Calculated properties

When a (110)-oriented surface of Pr3BiO6 (space group Ia-3) is calculated with r²SCAN, the surface energy σ is 0.89 J/m².

When the (31-1) surface of Li3MgAg6 (space group P21/m) is calculated with r²SCAN, the surface energy σ is 0.80 J/m².

We ran r2SCAN+rVV10 on a (100)-oriented surface of ScCo3C (space group Pm-3m) and found that its surface energy σ is 2.51 J/m².

When a (211)-oriented surface of VMo2O6 (space group P42/mnm) is calculated with r²SCAN, the surface energy σ is 1.24 J/m².

When the (041) surface of TiTe5 (space group Cmcm) is calculated with r2SCAN+D4, the surface energy σ is 0.22 J/m².

When the (110) surface of LuAg16Ga7B8Se32 (space group I-4) is calculated with r²SCAN, the surface energy σ is 0.28 J/m².

When the (11-20) surface of Sc2In (space group P63/mmc) is calculated with r²SCAN, the surface energy σ is 1.15 J/m².

When a (101)-oriented surface of ZnIn2GeN4 (space group I-42m) is calculated with r²SCAN, the surface energy σ is 1.94 J/m².

We ran r²SCAN on the (111) surface of NbIr (space group Pmma) and found that its surface energy σ is 2.53 J/m².

When a (100)-oriented surface of K(HF)(H2PO4) (space group P21/c) is calculated with r²SCAN, the surface energy σ is 0.30 J/m².

When a (100)-oriented surface of half-Heusler ScPtSb is calculated with r²SCAN, the surface energy σ is 1.40 J/m².

We ran r2SCAN+rVV10 on a (10-11)-oriented surface of tristrontium aluminate (space group R-3) (remark: may be polar) and found that its surface energy σ is 1.57 J/m².

When the (111) surface of TiCoBi (space group F-43m) (no spin) is calculated with r2SCAN+rVV10 (remark: may be polar), the surface energy σ is 1.93 J/m².

When a (10-11)-oriented surface of Li4MgHg (space group P-3m1) is calculated with r²SCAN, the surface energy σ is 0.61 J/m².

When a (20-21)-oriented surface of Ti2TaAlC2 (space group P63/mmc) is calculated with r²SCAN, the surface energy σ is 2.27 J/m².

When a (100)-oriented surface of ZrCoGa2 (space group I4mm) is calculated with r²SCAN, the surface energy σ is 1.76 J/m².

We ran r²SCAN on a (101)-oriented surface of Ag4TeSe (space group P21) and found that its surface energy σ is 0.26 J/m².

When a (10-12)-oriented surface of Mn5Si3-type Y5Si3 is calculated with r2SCAN+rVV10, the surface energy σ is 1.34 J/m².

We ran r²SCAN on a (001)-oriented surface of Y4P3S (space group I4/mmm) and found that its surface energy σ is 0.82 J/m².

When the (111) surface of SrYScTe4 (space group P2/m) is calculated with r²SCAN, the surface energy σ is 0.32 J/m².

When a (0001)-oriented surface of Mg4Mo2O9 (space group P-3c1) is calculated with r²SCAN, the surface energy σ is 0.93 J/m².

When a (104)-oriented surface of PrNi2Bi2 (space group P4/nmm) (non-spin-polarized) is calculated with r²SCAN, the surface energy σ is 0.78 J/m².

We ran r2SCAN+rVV10 on the (210) surface of TlUF6 (space group Fm-3m) (remark: perhaps lowered by a distortion) and found that its surface energy σ is 0.09 J/m².

We ran r2SCAN+rVV10 on a (211)-oriented surface of palladium monotelluride (space group P42/m) and found that its surface energy σ is 0.70 J/m².

When a (110)-oriented surface of Ba5Ga4Se10 (space group C2) is calculated with r²SCAN, the surface energy σ is 0.41 J/m².

We ran LDA on a (20-21)-oriented surface of Zr2AlC MAX phase (space group P63/mmc) and found that its surface energy σ is 2.03 J/m².

When a (100)-oriented surface of YAgTe2 (space group P-421m) is calculated with r²SCAN, the surface energy σ is 0.45 J/m².

When a (111)-oriented surface of Zr6CN2 (space group P42/mnm) is calculated with r²SCAN, the surface energy σ is 2.28 J/m².

When a (10-11)-oriented surface of Sc5Ge3N (space group P63/mcm) is calculated with r²SCAN, the surface energy σ is 1.52 J/m².

When the (10-1) surface of LaPt2Ge2 (space group P21/c) is calculated with r²SCAN, the surface energy σ is 1.25 J/m².

When the (100) surface of PtS (space group P42/mmc) is calculated with r²SCAN, the surface energy σ is 1.10 J/m².

When a (201)-oriented surface of SrAuGa (space group Pnma) is calculated with r2SCAN+rVV10 (remark: perhaps lowered by a distortion), the surface energy σ is 0.96 J/m².